Computed values

formula	space group	functional	degree of transport spin polarisation [%]
SnNb2F11	Ibam	r2SCAN	100
InV2O5	Cmcm	r2SCAN+U	100
CeU4O10	R-3m	r2SCAN+U	100
CsNiPaSe3	P21/m	r2SCAN+rVV10	-46
K3CrNp3S8	R-3m	r2SCAN+rVV10	100
Na2CaLaF8	Pmmm	r2SCAN	-100
Rb2Co2NpS4	C2/m	r2SCAN	-100
AgNb3VS8	R3m	r2SCAN+rVV10	0.0
RbAmS4	P4/nbm	r2SCAN+rVV10	100
Sr10Bi3Sb3	P-62m	r2SCAN+rVV10	-43
YTi2O5	Pmmn	r2SCAN+U	100
LuU4O4S5	I4/mmm	r2SCAN	50
Nb3WTe7Se	R3m	r2SCAN+rVV10	-20
Rb8Rh3O8	C2/m	r2SCAN+rVV10	-21
Tl3Ce3InS8	R-3m	r2SCAN+rVV10	93
Cs3Mo6O2(PO4)2(P2O7)4	P-1	r2SCAN+U	100
Rb3Ce3PuS8	R-3m	r2SCAN+rVV10	100
C28H18Eu2N4O16S2	P-1	r2SCAN+rVV10	78
Ba2LaFe2O7	I4/mmm	r2SCAN+U	100
EuCd(OH)2Cl2	P3m1	r2SCAN	-67
Yb3Cu2O4Br2	I4/mmm	r2SCAN+rVV10	39
Ca3EuV4O12	Pm	r2SCAN+U	-49
Eu3Bi2S4F4	I4/mmm	r2SCAN+rVV10	-23
Rb2CePu2S6	C2/m	r2SCAN+rVV10	100